compound & symmetry & case & theory & remark & result & measured \\
\hline
LuPb2TaO6 & P4/mmm, #123 & - & PBEsol & doubtful & directionally averaged hole effective mass (harmonic mean) 0.805 m₀ & - \\
BiScO3 & P3m1, #156 & - & PBE & doubtful & directionally averaged hole effective mass (harmonic mean) 0.469 m₀ & - \\
ordered Ti0.25Zr0.75O2 & I4/mmm, #139 & keeping the HfZr3O8 lattice & r2SCAN & doubtful & directionally averaged hole effective mass (harmonic mean) 0.713 m₀ & - \\
Mg2SnGeO6 & R3 & - & PBE & - & directionally averaged hole effective mass (harmonic mean) 1.912 m₀ & - \\
SnSiO4 & Pc & +3% biaxial strain in the (001) plane & r2SCAN & doubtful & directionally averaged hole effective mass (harmonic mean) 5.267 m₀ & - \\
ordered In0.8Al0.2P & Imm2, #44 & - & PBE & - & directionally averaged hole effective mass (harmonic mean) 0.168 m₀ & - \\
ordered In0.75Al0.25N & Cm, #8 & (001) biaxial strain, ε∥ = +1.5%, ε⊥ = 0 & PBEsol & - & directionally averaged hole effective mass (harmonic mean) 0.152 m₀; E_strain 6.341 meV atom⁻¹; average of the two in-plane principal stresses (tension taken as positive) 4.727 GPa & - \\
ordered In0.125Al0.875N & Cmmm, #65 & - & PBEsol & doubtful & directionally averaged hole effective mass (harmonic mean) 0.733 m₀ & - \\
ordered AlTa0.5Nb0.5N2O & P1, #1 & - & PBE & - & directionally averaged hole effective mass (harmonic mean) 2.295 m₀ & - \\
TiO2 & C222_1, #20 & - & PBEsol & doubtful & directionally averaged hole effective mass (harmonic mean) 1.439 m₀ & TiO2 (anatase, I41/amd): hole mass = 0.8 m_e (298 K) \\
Mg3SeTe2 & P-6m2, #187 & - & r2SCAN & - & directionally averaged hole effective mass (harmonic mean) 0.417 m₀ & - \\
Pb2HfSnO6 & P4/mmm & on the lattice of Pb2TiSnO6 & r2SCAN+rVV10 & - & directionally averaged hole effective mass (harmonic mean) 0.490 m₀ & - \\
ScInN2 & P4/mmm & - & PBEsol & doubtful & directionally averaged hole effective mass (harmonic mean) 0.516 m₀ & - \\
SnTe2O6 & Pa-3, #205 & - & r2SCAN & - & directionally averaged hole effective mass (harmonic mean) 7.712 m₀ & - \\
MgCu2O4 & I4_1/a, #88 & - & WC & - & directionally averaged hole effective mass (harmonic mean) 2.806 m₀ & - \\
HfWO5 & Pmn2_1, #31 & (100) in-plane biaxial strain of +1% & r2SCAN & doubtful & directionally averaged hole effective mass (harmonic mean) 1.801 m₀ & - \\
CaZn2P2 & P-3m1, #164 & (0001) biaxial strain, ε∥ = +2%, ε⊥ = 0 & LDA & - & directionally averaged hole effective mass (harmonic mean) 0.233 m₀; E_strain 9.113 meV atom⁻¹; average of the two in-plane principal stresses (tension taken as positive) 3.858 GPa & - \\
PbSi9 & I-4, #82 & [110]–[001] shear strain: +1.8% & WC & - & directionally averaged hole effective mass (harmonic mean) 0.217 m₀ & - \\
Sr2ScBiO6 & C2/c, #15 & - & vdW-DF-cx & doubtful & directionally averaged hole effective mass (harmonic mean) 1.589 m₀ & - \\
ordered Si0.5Ge0.5 & P2_1/m, #11 & (001) biaxial strain, ε∥ = +2%, ε⊥ = 0 & PBEsol & - & directionally averaged hole effective mass (harmonic mean) 0.127 m₀; E_strain 10.37 meV atom⁻¹; average of the two in-plane principal stresses (tension taken as positive) 3.734 GPa & - \\
Rb2S3 & Cmc21 & +1% biaxial strain in the (100) plane & PBE & - & directionally averaged hole effective mass (harmonic mean) 3.417 m₀; E_strain 0.410 meV atom⁻¹; average of the two in-plane principal stresses (tension taken as positive) 0.209 GPa & - \\
BaSrNI & R3m, #160 & - & PBEsol & doubtful & directionally averaged hole effective mass (harmonic mean) 8.422 m₀ & - \\
Hf2SeSCl4 & P4/mmm, #123 & - & rev-vdW-DF2 & doubtful & directionally averaged hole effective mass (harmonic mean) 0.325 m₀ & - \\
ordered Hf0.25Zr0.25Ti0.5O2 & C222, #21 & - & r2SCAN & doubtful & directionally averaged hole effective mass (harmonic mean) 2.608 m₀ & - \\
NaAuC2N2 & R-3, #148 & under 7.5 GPa pressure & optB88-vdW & doubtful & directionally averaged hole effective mass (harmonic mean) 0.103 m₀ & - \\
ordered MoS0.75SeTe0.25 & Cm, #8 & - & GFN1-xTB (tight binding) & - & directionally averaged hole effective mass (harmonic mean) 2.560 m₀ & - \\
CuPt-type In0.5Al0.5P & - & (0001) biaxial strain, ε∥ = -3.6%, ε⊥ = 0 & PW91 & - & directionally averaged hole effective mass (harmonic mean) 0.286 m₀ & - \\
PbCd2Te3 & Imm2, #44 & - & PBE & doubtful & directionally averaged hole effective mass (harmonic mean) 0.797 m₀ & - \\
Ba2BiTaO6 & Pmm2, #25 & [001] axis strained uniaxially by +3% & PBE & doubtful & directionally averaged hole effective mass (harmonic mean) 1.114 m₀ & - \\
Rb3Cl2I & P-6m2, #187 & - & WC & - & directionally averaged hole effective mass (harmonic mean) 1.227 m₀ & - \\
Tl2CsScF6 & I4/m, #87 & under 2 GPa pressure & PBEsol & doubtful & directionally averaged hole effective mass (harmonic mean) 1.357 m₀ & - \\
AlBN2 & Pmm2, #25 & under 1 GPa pressure & r2SCAN+D3(BJ) & doubtful & directionally averaged hole effective mass (harmonic mean) 1.103 m₀ & - \\